Computed values

[sX-LDA] VNa3Te4 (R3m), at 3 GPa: calculated direct gap E_g,dir = 0.619 eV
[MACE-MPA-0 (machine-learned potential)] AlPS2Se2 (P1): softest optical mode frequency at q = 0 (negative if unstable) = 65.00 cm⁻¹
[HSE06+D3] C14H4S12 (P-1), +3% uniaxial strain along [010], other dimensions held (remark: doubtful: the cells may differ in a second way, such as a distortion that only some of them made, so their differences needn't come from the stated change): calculated direct gap E_g,dir = 2.172 eV, elastic strain energy = 0.411 meV/atom, axial stress under uniaxial loading (tensile positive) = 0.342 GPa
[r2SCAN] InSc2Y2N5 (C2) (remark: doubtful): effective mass of electrons = 0.42 m_0
[r2SCAN+SOC] SnHf2 (I4/mmm), +1.5% biaxial strain in the (001) plane: mean magnitude of the group velocity on the Fermi surface = 3.356 10⁵ m/s, elastic strain energy = 6.528 meV/atom, average in-plane stress (tensile positive) = 3.160 GPa
[r2SCAN+D3(BJ)] Ti3S4SeTe (P3m1), at 8 GPa: average volume per atom = 18.0 Å^3/atom
[r2SCAN] InCuTiCl6 (P312), +0.75% biaxial strain in the (0001) plane: calculated direct gap E_g,dir = 0.457 eV
[HSE06] MnPd3Ni12 (P4/mmm): net magnetic moment μ = 0.98 Bohr magnetons per atom
[PBEsol] InRhMg2 (Cmcm), +3.6% shear strain between [001] and [010]: electronic density of states near the Fermi level (within about 0.2 eV) = 0.430 states/eV per atom, elastic strain energy = 3.074 meV/atom, τ = 1.471 GPa
[M06-SX] Al3Ga5Te3Se5 (P3m1), at 0.5 GPa: calculated direct gap E_g,dir = 1.498 eV
[r2SCAN] MgCd3S2Se2 (Fmm2): m_h* (harmonic average over directions) = 0.412 m_0
[PBEsol] IrMo3 (P3m1), on the lattice of Ru3Ir: mean nearest-neighbour (NN) spacing = 2.631 Å, average Mo-site bond length (12 nearest neighbors) = 2.677 Å